| Crystal | Space group | Functional | Volume [Å³/atom] |
|---|---|---|---|
| Cs₃NaHg₂H₈ | P3̄m1 | r2SCAN | 21 |
| Ba₂LaRhO₆ | Fm3̄m | r2SCAN | 16 |
| MnNi2Rh3 | Cmmm | r2SCAN | 13 |
| Na₂Ti(PO₄)₂ | P3̄ | r2SCAN | 13 |
| SrCa₂PN | P4/mmm | r2SCAN | 22 |
| PdTiSe4 | P2/m | r²SCAN+rVV10 | 22 |
| Y₃Ag₃Zn₂ | P6̄2m | r2SCAN | 22 |
| CsRbZn₂Sb₂ | P3̄m1 | r²SCAN+rVV10 | 34 |
| LiAg₂CuBr₄ | Pmn2₁ | r²SCAN+rVV10 | 26 |
| LiYAs2O7 | C2 | r2SCAN | 14 |
| Zr₃Co₂In₃ | P6̄2m | r2SCAN | 19 |
| KBeAlH₆ | P312 | r2SCAN | 11 |
| LiBS₂O₈ | Pc | r2SCAN | 13 |
| LaAg₂Al₄ | Cmmm | r2SCAN | 20 |
| Fe4O5F3 | Pc | r²SCAN+U | 11 |
| YMgSn3 | Pbcm | r2SCAN | 25 |